Simulation summary

In3Zn (Pm-3m) / TM / calculated band gap: 0.00 eV
Rb3Bi3Te2SSe3 (Cm) / HSE06 / calculated band gap: 1.60 eV